Relaxed structures from a DFT study of an O vacancy near the interface of ZrO2/SiO2 on Si(001)

They can include metastable forms and reference structures, such as a clean host or a free molecule. Learned potentials proposed many of the starting structures, and made any amorphous part.

A periodic cell (H8O259Si244Zr66), relaxed in HSE06:
577
Lattice="10.8885 10.8885 0 -10.8885 10.8885 0 1.0815 -0.3679 38.1182" pbc="T T T"
O -2.547 8.105 0.228
O -8.026 13.599 0.173
O 2.868 13.6 0.173
O -2.543 19.004 0.244
Si -1.393 9.245 0.29
Si -6.848 14.723 0.304
Si 4.043 14.725 0.304
Si -1.4 20.156 0.302
Si 1.602 1.714 0.433
Si 2.026 7.032 0.379
Si 4.119 9.375 0.45
Si 1.61 12.6 0.435
Si 2.024 17.928 0.392
Si -3.669 6.969 0.514
Si -6.769 9.381 0.454
Si -3.658 17.857 0.515
Si -1.7 3.56 0.641
Si -3.366 12.674 0.59
Si 7.517 12.671 0.595
Si -1.694 14.451 0.643
Si 0.266 8.121 1.57
Si -8.05 10.933 1.645
Si 2.841 10.928 1.645
Si 0.264 19.023 1.573
Si 3.039 5.444 1.736
Si -2.389 10.891 1.727
Si 8.492 10.897 1.745
Si -5.203 13.656 1.677
Si 5.683 13.655 1.681
Si 3.039 16.334 1.738
Si -2.569 5.375 1.82
Si -5.238 8.182 1.77
Si 5.652 8.178 1.766
Si -2.562 16.265 1.825
Si 0.113 2.748 1.876
Si 0.118 13.635 1.875
Si -1.089 6.778 3.019
Si -9.346 9.523 3.025
Si 1.543 9.517 3.021
Si -6.605 12.257 3
Si 4.282 12.254 3.002
Si -1.086 17.671 3.022
Si 1.57 4.145 3.088
Si -6.535 6.788 3.146
Si 4.354 6.788 3.144
Si -3.838 9.562 3.066
Si 7.044 9.559 3.071
Si 1.572 15.033 3.089
Si -1.095 1.284 3.218
Si -3.955 4.096 3.178
Si -1.093 12.167 3.21
Si -3.953 14.985 3.176
Si -7.963 8.179 4.409
Si -2.471 8.153 4.392
Si 2.925 8.177 4.408
Si -5.246 10.905 4.404
Si 5.64 10.904 4.408
Si -7.949 13.617 4.4
Si 2.939 13.616 4.401
Si -2.472 19.042 4.394
Si -2.53 2.7 4.46
Si 0.224 5.474 4.464
Si -10.622 10.824 4.519
Si 0.266 10.821 4.514
Si -2.529 13.585 4.455
Si 0.226 16.364 4.464
Si -5.236 5.455 4.558
Si -5.236 16.343 4.556
Si -1.147 4.081 5.798
Si 4.261 4.071 5.826
Si -3.821 6.824 5.824
Si 1.578 6.833 5.802
Si -6.59 9.533 5.782
Si -1.142 9.485 5.818
Si 4.295 9.532 5.784
Si -9.273 12.249 5.809
Si -3.897 12.242 5.801
Si 1.614 12.247 5.807
Si 6.991 12.242 5.803
Si -1.147 14.968 5.794
Si 4.261 14.959 5.826
Si -3.822 17.712 5.824
Si 1.579 17.722 5.803
Si -1.143 20.375 5.819
Si -2.517 10.875 7.136
Si 8.371 10.876 7.138
Si 0.222 2.717 7.155
Si -2.488 5.439 7.188
Si 2.919 5.461 7.159
Si 0.216 8.147 7.189
Si -5.217 8.181 7.16
Si 5.671 8.18 7.16
Si -7.927 10.896 7.182
Si 2.96 10.895 7.183
Si -5.242 13.607 7.163
Si 0.221 13.604 7.153
Si 5.646 13.607 7.165
Si -2.487 16.326 7.186
Si 2.919 16.35 7.16
Si 0.216 19.036 7.188
Si -1.165 1.352 8.499
Si -3.881 4.073 8.522
Si 1.568 4.105 8.514
Si -6.585 6.801 8.514
Si 4.302 6.8 8.514
Si -9.309 9.52 8.521
Si -3.853 9.537 8.525
Si 1.579 9.519 8.523
Si 7.035 9.537 8.526
Si -1.165 12.24 8.498
Si -6.567 12.257 8.548
Si 4.32 12.257 8.548
Si -3.881 14.961 8.521
Si 1.568 14.993 8.513
Si -1.137 6.797 8.562
Si -1.137 17.685 8.56
Si 2.959 2.775 9.863
Si -5.234 5.437 9.887
Si 0.217 5.432 9.912
Si 5.655 5.436 9.886
Si -7.929 8.172 9.884
Si -2.515 8.168 9.904
Si 2.959 8.172 9.884
Si 8.373 8.167 9.903
Si -5.187 10.902 9.895
Si 0.175 10.859 9.853
Si 5.701 10.902 9.895
Si 11.065 10.859 9.853
Si -2.533 13.587 9.88
Si 8.355 13.587 9.881
Si 2.959 13.663 9.863
Si 0.217 16.32 9.911
Si 1.566 1.371 11.1
Si 1.566 12.259 11.1
Si -1.197 4.077 11.224
Si -3.895 6.807 11.246
Si 1.592 6.812 11.244
Si 6.993 6.807 11.246
Si -6.527 9.525 11.226
Si 4.362 9.525 11.226
Si -1.197 14.965 11.223
Si 1.592 17.7 11.243
Si 4.321 4.097 11.297
Si -1.177 9.53 11.29
Si 9.712 9.53 11.289
Si -3.856 12.239 11.314
Si 7.032 12.239 11.314
Si 4.321 14.986 11.297
Si -7.915 10.966 12.428
Si 2.973 10.966 12.429
Si 0.178 2.646 12.462
Si 0.178 13.534 12.462
Si -2.546 5.455 12.603
Si 2.971 5.509 12.635
Si 0.225 8.165 12.604
Si -2.546 16.343 12.602
Si 2.971 16.397 12.635
Si 0.225 19.053 12.604
Si -5.201 8.171 12.662
Si 5.687 8.17 12.662
Si -2.552 10.841 12.725
Si 8.336 10.841 12.724
Si -5.207 13.611 12.686
Si 5.681 13.611 12.686
Si 1.535 4.037 13.736
Si 1.535 14.925 13.737
Si -9.217 9.597 13.769
Si 1.672 9.597 13.769
Si -1.155 6.811 13.959
Si -6.608 12.198 13.957
Si -1.101 12.205 13.958
Si 4.281 12.198 13.957
Si 9.787 12.205 13.957
Si -1.155 17.699 13.958
Si -6.631 6.915 14.081
Si 4.257 6.915 14.082
Si -3.873 15.004 14.055
Si 7.015 15.005 14.056
Si -3.879 9.471 14.179
Si 7.01 9.47 14.179
Si 2.623 2.515 15.101
Si 0.046 5.172 15.094
Si 2.623 13.403 15.101
Si 0.046 16.061 15.094
Si 0.565 0.178 15.187
Si -2.164 2.96 15.222
Si -7.606 8.773 15.246
Si 3.282 8.773 15.247
Si 0.565 11.067 15.187
Si -2.164 13.849 15.223
Si -5.786 10.397 15.255
Si 5.102 10.397 15.255
Si -5.03 5.761 15.352
Si 5.859 5.761 15.351
Si -2.642 7.84 15.501
Si 8.247 7.84 15.5
O 1.566 1.388 15.626
O 1.566 12.276 15.627
O -1.048 4.077 15.694
O -1.048 14.966 15.694
O -3.82 6.759 15.798
O 7.069 6.759 15.798
H 0.827 5.795 16.184
H 0.827 16.684 16.184
O 3.038 3.322 16.448
O 3.038 14.21 16.448
O 0.324 10.248 16.59
O -2.716 13.09 16.561
O 8.172 13.09 16.56
O 0.324 21.136 16.589
O 2.502 8.661 16.717
H -5.506 10.823 16.656
H 5.383 10.823 16.656
O 2.502 19.549 16.716
O 5.136 5.397 16.764
O 5.134 16.288 16.766
O -1.976 8.098 16.989
O -1.974 18.986 16.988
Si 1.296 9.37 17.565
Si 1.297 20.258 17.564
Si 2.58 3.392 17.996
O -0.847 5.937 18.043
Si 2.579 14.28 17.997
O -4.415 14.432 17.961
O 6.475 14.436 17.959
O -0.846 16.825 18.045
O 1.067 4.007 18.128
Si -3.022 13.617 18.059
Si 7.867 13.618 18.058
O 1.067 14.895 18.127
Si 5.316 4.647 18.174
Si -1.095 7.526 18.238
Si 5.315 15.537 18.175
Si -1.094 18.414 18.238
O 0.345 8.261 18.253
O 0.345 19.15 18.253
O -1.664 3.501 18.531
O -1.664 14.39 18.532
O -8.246 12.804 18.622
O 2.64 12.804 18.622
O 3.825 4.211 18.666
Si -0.388 4.517 18.692
O -8.916 10.272 18.724
O 1.971 10.272 18.725
O 3.824 15.098 18.667
Si -0.388 15.405 18.693
O -3.399 12.408 19.037
O 7.486 12.41 19.035
O -4.959 5.571 19.357
O 5.932 5.571 19.354
Si -8.837 11.653 19.568
Si 2.049 11.653 19.569
O -1.859 7.776 19.675
O -1.858 18.665 19.674
O 0.547 1.246 19.956
O 0.544 12.133 19.958
O -4.253 10.12 20.055
O 6.638 10.118 20.05
O -0.183 4.748 20.269
Si -3.364 11.464 20.334
Si 7.525 11.463 20.33
O -0.181 15.635 20.27
O 9.109 11.147 20.545
O -1.781 11.146 20.552
Si -4.526 5.21 20.877
O -7.962 11.487 20.913
O 2.924 11.488 20.914
Si -4.524 16.098 20.875
Si -0.505 1.031 21.138
Si -0.506 11.919 21.142
O -3.079 4.567 21.16
O -3.078 15.454 21.159
Si -1.695 8.012 21.277
Si -1.693 18.9 21.276
Zr -4.923 8.829 21.373
Zr 5.968 8.828 21.369
O -5.616 15.066 21.515
O 5.271 15.065 21.519
O -4.546 6.678 21.58
O 6.344 6.678 21.577
O -0.525 8.966 21.672
O -3.837 12.131 21.72
O 7.054 12.129 21.716
O -0.523 19.853 21.671
O 3.245 5.78 21.763
O 3.246 16.668 21.77
Zr -1.179 4.48 21.887
Zr -1.178 15.368 21.889
O -0.863 2.421 21.957
O -6.763 8.253 21.975
O 4.128 8.253 21.972
O -0.863 13.309 21.961
O -1.576 6.606 22.129
O -3.045 8.588 22.078
O 7.845 8.588 22.076
O -1.575 17.494 22.127
O 2.846 3.171 22.239
O 2.845 14.06 22.243
Si 3.885 4.388 22.28
O 1.539 7.7 22.258
Si 3.885 15.275 22.287
O 1.538 18.585 22.265
O 0.158 0.295 22.424
O 0.159 11.184 22.427
Si 3.008 7.202 22.476
Si 3.008 18.091 22.482
O -5.513 10.297 22.669
O 5.376 10.296 22.664
Zr -7.759 11.938 22.83
Zr 3.128 11.939 22.831
O 0.383 4.814 23.234
Zr 0.682 9.242 23.216
O 0.383 15.7 23.239
Zr 0.682 20.13 23.218
Zr -3.32 6.653 23.404
O -8.311 9.979 23.374
O 2.578 9.978 23.373
Zr -3.319 17.54 23.402
Zr -4.318 11.769 23.619
Zr 6.57 11.769 23.614
O -6.022 12.839 23.68
O 4.868 12.841 23.675
O 1.595 1.835 23.819
O 1.597 12.724 23.826
O 3.848 4.611 23.933
O -4.43 5.041 23.942
O 3.848 15.496 23.941
O -4.429 15.928 23.939
Zr -0.464 1.56 24.05
O -2.045 4.895 24.021
O -2.044 15.784 24.021
O 3.336 7.223 24.142
O -5.014 7.636 24.144
O 5.875 7.635 24.14
Zr -0.463 12.45 24.055
O -2.484 12.906 24.101
O 8.403 12.907 24.096
O 3.338 18.113 24.147
Zr -6.461 9.225 24.24
Zr 4.428 9.223 24.233
Zr 1.844 3.846 24.252
Zr 1.843 14.735 24.261
Zr -0.476 6.043 24.829
O 0.563 7.85 24.78
O 10.63 10.641 24.848
Zr -0.476 16.933 24.831
O 0.563 18.741 24.786
O -2.177 7.463 24.874
O -0.26 10.643 24.854
O -2.176 18.35 24.87
O -4.664 10.18 24.994
O 6.223 10.179 24.988
Zr 5.024 5.951 25.099
Zr -3.385 14.531 25.145
Zr 7.502 14.53 25.142
Zr 5.023 16.842 25.104
O -7.184 11.216 25.202
O 3.705 11.219 25.196
O 0.102 3.088 25.354
O 0.105 13.975 25.364
O 1.366 5.497 25.556
O -4.321 12.594 25.63
O 6.567 12.594 25.626
O 1.367 16.388 25.561
Zr -6.362 13.096 25.831
Zr 4.526 13.099 25.826
O 2.703 3.035 25.991
O 2.705 13.926 26.002
Zr 2.131 7.327 26.135
O -7.19 8.777 26.146
O 3.699 8.776 26.138
O -5.308 14.921 26.053
O 5.583 14.921 26.058
Zr 2.129 18.218 26.143
O 6.69 6.29 26.448
O -4.198 6.291 26.453
O 3.743 6.038 26.634
O -2.291 9.784 26.64
O 8.597 9.783 26.627
O 3.745 16.933 26.641
O -1.116 6.021 26.708
O -1.117 16.908 26.708
Zr -2.594 7.599 26.885
Zr 8.293 7.599 26.881
Zr -0.374 10.447 26.923
Zr 10.514 10.438 26.917
Zr -4.087 10.673 26.874
Zr 6.803 10.668 26.867
O 1.465 0.798 26.998
O -2.905 3.766 27.041
O 1.273 9.143 27.009
Zr -7.868 10.478 27.043
Zr 3.02 10.478 27.035
O 1.467 11.689 27.003
O -2.907 14.657 27.043
O 1.275 20.033 27.016
O -0.963 1.48 27.168
O -0.958 12.372 27.186
Zr 0.927 2.74 27.255
Zr 0.93 13.633 27.271
O -6.181 11.793 27.47
O 4.707 11.795 27.466
O -4.4 8.85 27.699
O 6.495 8.846 27.697
Zr -4.397 4.926 28.016
Zr -4.394 15.814 28.014
O -0.917 7.952 28.147
O -0.919 18.847 28.137
O 1.891 6.882 28.188
O 1.888 17.777 28.198
O -0.505 3.943 28.333
O 7.258 12.038 28.306
O -3.633 12.05 28.311
O -0.504 14.835 28.342
O 2.244 3.768 28.447
Zr 8.883 13.394 28.545
O 2.243 14.674 28.459
Zr 3.353 5.478 28.631
Zr -2.005 13.397 28.565
O -5.982 14.566 28.589
O 4.903 14.568 28.594
Zr 3.353 16.378 28.643
O -2.87 6.198 28.672
O -2.873 17.093 28.671
Zr -0.938 5.892 28.882
Zr -0.942 16.783 28.884
O -5.683 6.406 28.987
O 5.196 6.399 28.979
O -8.107 9.7 29.03
O 2.788 9.695 29.014
O -0.266 10.346 29.024
O 10.609 10.351 29.016
Zr 0.831 8.53 29.126
Zr 0.818 19.422 29.136
Zr 5.593 12.779 29.343
Zr -5.289 12.786 29.356
O 0.874 1.884 29.515
Zr -5.096 8.337 29.546
Zr 5.789 8.328 29.541
O 0.9 12.782 29.529
O -3.6 14.373 29.569
O 7.281 14.353 29.555
O -5.479 10.505 29.808
O 5.402 10.493 29.807
O -7.171 12.406 30.032
O 3.722 12.404 30.039
Zr 2.326 2.959 30.343
O 0.168 6.963 30.266
O 0.141 17.86 30.266
O -1.638 12.752 30.43
O 9.228 12.763 30.438
Zr 2.346 13.868 30.362
O 2.86 5.102 30.517
O -3.485 8.248 30.548
O 2.884 16.006 30.529
O 7.378 8.217 30.57
Zr -7.271 10.371 30.677
Zr 3.606 10.362 30.672
Zr -0.012 11.4 30.75
Zr 10.869 11.383 30.753
O -1.383 4.66 30.927
O 0.937 9.37 31.044
O -1.361 15.545 30.95
O -6.442 8.496 31.067
O 4.429 8.475 31.05
O 0.888 20.266 31.051
O -5.075 13.413 31.418
O 5.831 13.399 31.417
Zr 7.887 14.139 31.567
Zr -3.019 14.213 31.596
O 1.929 0.884 31.772
O 1.005 3.689 31.805
O 1.955 11.746 31.784
O 1.055 14.596 31.837
Si -0.352 4.505 32.141
Si 7.682 8.429 32.143
Si -3.159 8.455 32.116
O 3.483 3.421 32.237
O 3.508 14.294 32.241
Si -0.313 15.4 32.16
O -3.811 4.948 32.273
Zr 0.293 7.914 32.322
O -3.875 15.855 32.299
Zr 0.249 18.795 32.34
O -1.687 7.918 32.373
O 2.421 18.121 32.44
O -1.736 18.781 32.416
O 2.487 7.184 32.465
O -3.421 9.997 32.494
O 7.444 9.985 32.492
O -1.006 11.012 32.459
O 9.866 10.996 32.458
Zr 2.411 5.176 32.599
Zr 2.511 16.093 32.64
Si -6.089 13.515 32.69
Si 4.821 13.499 32.696
O 0.322 5.829 32.777
O -3.071 12.645 32.802
O 7.809 12.618 32.817
O 0.347 16.732 32.781
O -4.336 7.619 32.941
O 3.23 9.837 32.876
O -7.693 9.862 32.859
O 6.46 7.64 32.96
Zr 4.16 7.981 33.145
Si -2.478 11.184 33.1
Si 8.397 11.153 33.109
O -6.66 12.033 33.052
O 4.254 12.019 33.067
Zr -6.815 7.981 33.152
Si -8.163 11.383 33.154
Si 2.753 11.362 33.166
O 4.769 16.872 33.162
O -1.111 3.61 33.286
Si -4.477 5.976 33.29
O -1.085 14.51 33.302
Si 6.262 5.942 33.382
O -5.483 14.204 34.037
O 5.43 14.197 34.039
O 0.332 8.738 34.121
O 0.324 19.625 34.139
O 1.917 0.787 34.487
O 1.941 11.659 34.497
O 2.551 5.21 34.556
O 2.445 16.134 34.598
O -3.653 5.868 34.694
O -2.615 11 34.722
O 8.262 10.966 34.731
O -3.583 16.762 34.673
Si -0.887 3.436 34.937
O 3.546 7.587 34.985
Si -0.866 14.345 34.95
O 3.447 18.531 35.012
O 0.639 2.886 35.283
O 0.648 13.758 35.294
O -1.562 7.448 35.445
O 3.491 2.514 35.537
O -1.232 4.902 35.508
O -2.073 13.424 35.469
O 3.498 13.41 35.533
O 8.815 13.388 35.459
O -1.18 15.814 35.529
O -1.574 18.372 35.478
Si 1.963 1.936 35.639
Si 2.537 6.446 35.599
Si -0.072 8.127 35.552
Si 1.974 12.817 35.641
Si -5.777 13.682 35.566
Si 5.12 13.675 35.567
Si 2.476 17.37 35.639
Si -0.095 19.055 35.584
Si -2.368 6.064 35.676
O -4.668 12.48 35.704
O 6.217 12.462 35.71
Si -2.342 16.962 35.679
O 1.03 6.983 35.845
Si 7.826 12.132 35.758
Si -3.056 12.162 35.752
O 0.987 17.915 35.947
O -0.017 9.178 36.815
O -5.458 14.677 36.82
O 5.443 14.671 36.82
O -0.05 20.128 36.831
O 1.879 1.238 37.1
O 2.914 5.888 37.077
O 1.895 12.115 37.101
O 2.904 16.785 37.093
O -3.007 6.012 37.166
O -2.985 16.89 37.173
O -2.722 11.687 37.25
O 8.162 11.674 37.259
H -0.139 3.613 37.428
H -5.041 9.587 37.363
H 5.846 9.584 37.359
H -0.129 14.506 37.433
O -6.77 7.882 38.098
O 4.113 7.881 38.089
